Calculated properties

Crystal & Symmetry & Functional & Result \\
\hline
HfPd$_{5}$Pt$_{6}$ & P2/m, No. 10 & r²SCAN & real part of the dielectric function at 633 nm -14; imaginary relative permittivity (2nk) at 633 nm 23 \\
Gd3ZrO & Pm-3m & r²SCAN & Zr NQCC (absolute value) 1.46 MHz; highest pure quadrupole resonance frequency of zirconium 0.439 MHz; principal component of the electric field gradient at the oxygen site -0.43 ×10²¹ V/m²; O-site field-gradient asymmetry parameter 0.00; O NQCC (absolute value) 0.267 MHz; highest pure quadrupole resonance frequency of oxygen 0.080 MHz \\
Cs$_{3}$Cd$_{2}$Br$_{3}$Cl$_{4}$ & Immm, No. 71 & r2SCAN+rVV10 & energy offset between the first and second valence bands 0.00 eV \\
LaYAs$_{2}$ & P4/mmm, No. 123 & r2SCAN+rVV10 & ħω_p 0.90 eV; Fermi velocity v$_{F}$ (rms) 3.89 ×10⁵ m/s; bulk resistivity × electron mean free path 250 ×10⁻¹⁶ Ω m²; ħω_p,min 0.82 eV; maximum plasma frequency 1.04 eV; ρλ along the most favorable axis 197 ×10⁻¹⁶ Ω m² \\